Computed values

Sn7Si in P3m1 (-0.75% biaxial strain in the (0001) plane) was studied in LDA, where its energy relative to the unstrained cell equals 1.296 meV/atom and its mean in-plane stress, positive in tension equals -0.904 GPa.
Within SevenNet-l3i5 (machine-learned potential), Be4ReGa in F-43m (+1% uniaxial strain along [111]) is found to have an energy relative to the unstrained cell of -1.158 meV/atom and a uniaxial stress, positive in tension of -1.137 GPa.
Within MACE-MPA-0 (machine-learned potential), RuCoNi2Ge4 in Pm (-1.5% biaxial strain in the (001) plane) is found to have an energy relative to the unstrained cell of 5.065 meV/atom and a mean in-plane stress, positive in tension of -3.961 GPa.
ordered MoSe₁.₂₅Te₀.₇₅ in P3m1 (+3.6% biaxial strain in the (0001) plane) was studied in PBE+D3(BJ), where its energy relative to the unstrained cell equals 30.32 meV/atom and its mean in-plane stress, positive in tension equals 6.134 GPa.
Within PBEsol, BiCu₃S₃ in R3̄ (-0.8% biaxial strain in the (0001) plane) is found to have an energy relative to the unstrained cell of 1.014 meV/atom and a mean in-plane stress, positive in tension of -1.052 GPa.
YBiSbO₄Br in I4/mmm (+0.75% biaxial strain in the (001) plane) was studied in PBEsol, where its energy relative to the unstrained cell equals 1.405 meV/atom and its mean in-plane stress, positive in tension equals 1.828 GPa.
ordered W₀.₅Mo₀.₅SSe in P6̄m2 (+1% biaxial strain in the (0001) plane, other dimensions held) was studied in GFN1-xTB (tight binding), where its energy relative to the unstrained cell equals 2.199 meV/atom and its mean in-plane stress, positive in tension equals 1.895 GPa.
TlGaBi₂ in P4/mmm (+1% biaxial strain in the (001) plane) was studied in PET-OMAD-S (machine-learned potential), where its energy relative to the unstrained cell equals 0.635 meV/atom and its mean in-plane stress, positive in tension equals 0.372 GPa.
Within rigid-ion Morse (force field), silicon dioxide in P6₂22 (+1.2% biaxial strain in the (10-10) plane) is found to have an energy relative to the unstrained cell of 2.640 meV/atom and a mean in-plane stress, positive in tension of 2.534 GPa.
Within GFN1-xTB (tight binding), 3C-carborundum in F4̄3m (+0.5% biaxial strain in the (111) plane) is found to have an energy relative to the unstrained cell of 0.860 meV/atom and a mean in-plane stress, positive in tension of 2.441 GPa.
selenium disulphide in C2 (+2% biaxial strain in the (010) plane, other dimensions held) was studied in PBE+D3(BJ), where its energy relative to the unstrained cell equals 4.575 meV/atom and its mean in-plane stress, positive in tension equals 1.488 GPa.
ordered CsAuBr₂.₅Cl₀.₅ in Fmm2 (+1.5% biaxial strain in the (001) plane) was studied in PBE, where its energy relative to the unstrained cell equals 0.859 meV/atom and its mean in-plane stress, positive in tension equals 0.281 GPa.
Within SevenNet-l3i5+D3(BJ) (machine-learned potential), AgAlTe2 in I-42d (+0.75% biaxial strain in the (001) plane) is found to have an energy relative to the unstrained cell of 0.338 meV/atom and a mean in-plane stress, positive in tension of 0.239 GPa.
TaNbCN in R3m (+3% biaxial strain in the (11-20) plane, other dimensions held) was studied in PET-OMat-S (machine-learned potential), where its energy relative to the unstrained cell equals 38.84 meV/atom and its mean in-plane stress, positive in tension equals 16.98 GPa.
Cd2SSe in Pmn21 (+2.4% shear strain between [100] and [010]) was studied in Stillinger-Weber (force field), where its energy relative to the unstrained cell equals 1.720 meV/atom and its shear stress equals 0.876 GPa.
scheelite-type calcium molybdenum oxide (-1.5% biaxial strain in the (001) plane, other dimensions held) was studied in PBEsol, where its energy relative to the unstrained cell equals 3.957 meV/atom and its mean in-plane stress, positive in tension equals -3.488 GPa.
ScZr₂C₃ in I4/mmm (+4.5% biaxial strain in the (110) plane) was studied in CHGNet 0.3.0 (machine-learned potential), where its energy relative to the unstrained cell equals 45.67 meV/atom and its mean in-plane stress, positive in tension equals 12.48 GPa.
Within PET-OMat-S (machine-learned potential), Zr₂Mo₅CrN₈ in P2/m (+3.6% biaxial strain in the (001) plane, other dimensions held) is found to have an energy relative to the unstrained cell of 44.60 meV/atom and a mean in-plane stress, positive in tension of 17.62 GPa.
Within PET-OMAD-S (machine-learned potential), K2NiF4-type distrontium stannate in I4/mmm (-2% biaxial strain in the (100) plane) is found to have an energy relative to the unstrained cell of 10.74 meV/atom and a mean in-plane stress, positive in tension of -6.067 GPa.
CdZnS2 in P3m1 (-2.4% uniaxial strain along [1-100]) was studied in PBEsol, where its energy relative to the unstrained cell equals 2.608 meV/atom and its uniaxial stress, positive in tension equals -1.497 GPa.
Within PET-OMAD-S (machine-learned potential), LuZr in Cm (-0.8% uniaxial strain along [010]) is found to have an energy relative to the unstrained cell of 0.389 meV/atom and a uniaxial stress, positive in tension of -0.668 GPa.
stannite Cu₂HgSnSe₄ (+4.5% uniaxial strain along [001], other dimensions held) was studied in SevenNet-l3i5 (machine-learned potential), where its energy relative to the unstrained cell equals 10.38 meV/atom and its uniaxial stress, positive in tension equals 2.831 GPa.
monoclinic GaAlO₃ (+3.6% biaxial strain in the (010) plane) was studied in MACE-MPA-0+D3(BJ) (machine-learned potential), where its energy relative to the unstrained cell equals 28.21 meV/atom and its mean in-plane stress, positive in tension equals 11.75 GPa.
Pb₂SnTiO₆ in Amm2 (+1% biaxial strain in the (001) plane, other dimensions held) was studied in PET-OMAD-S (machine-learned potential), where its energy relative to the unstrained cell equals 2.646 meV/atom and its mean in-plane stress, positive in tension equals 3.152 GPa.
Within PBE, LiGaS2 in P-3m1 (+1.5% biaxial strain in the (0001) plane) is found to have an energy relative to the unstrained cell of 3.761 meV/atom and a mean in-plane stress, positive in tension of 2.528 GPa.
LS2 in Ccc2 (+3% biaxial strain in the (001) plane) was studied in PBEsol, where its energy relative to the unstrained cell equals 10.45 meV/atom and its mean in-plane stress, positive in tension equals 4.979 GPa.
Within GFN1-xTB (tight binding), Al₃P₂As in P3m1 (+1.5% uniaxial strain along [0001], other dimensions held) is found to have an energy relative to the unstrained cell of 1.932 meV/atom and a uniaxial stress, positive in tension of 1.885 GPa.
Within PET-OMat-S (machine-learned potential), NbMnSi in P-62m (-3% biaxial strain in the (0001) plane) is found to have an energy relative to the unstrained cell of 13.50 meV/atom and a mean in-plane stress, positive in tension of -6.195 GPa.
Within B3LYP, ScGe₂SbTe₅ in P3m1 (-2.4% biaxial strain in the (0001) plane) (remark: doubtful: it includes the strain energy of another functional's geometry) is found to have an energy relative to the unstrained cell of 17.00 meV/atom.
A sheet of WMoS4 (+3% uniaxial strain in its plane, at right angles to a shortest lattice vector, other dimensions held) was studied in GFN1-xTB (tight binding), where its energy relative to the unstrained cell equals 7.869 meV/atom and its uniaxial stress, positive in tension equals 2.675 N/m.
Au2Pb in Fd-3m (+1.6% biaxial strain in the (001) plane) was studied in EAM (force field), where its energy relative to the unstrained cell equals 2.935 meV/atom and its mean in-plane stress, positive in tension equals 1.369 GPa.
ordered Sn₀.₂₅Ge₀.₅Si₀.₂₅O₂ in Pmmm (+1.5% biaxial strain in the (001) plane) was studied in MACE-MPA-0 (machine-learned potential), where its energy relative to the unstrained cell equals 8.491 meV/atom and its mean in-plane stress, positive in tension equals 8.763 GPa.